When platinum on the cobalt site (PtCo) in intermetallic SrCo2Al9 in No. 191 (substitution level 1/4) is calculated with DFT-r2SCAN, the lattice constant a is 7.907 Å, the lattice constant c is 3.948 Å, the mean distance from the doped site to its 9 nearest neighbours is 2.550 Å and the change in volume per atom is 2.735 %.
When TlYSeTe(11-20) in No. 187 (d_slab = 4.2 Å) is calculated with DFT-r2SCAN, the ionization energy is 5.61 eV.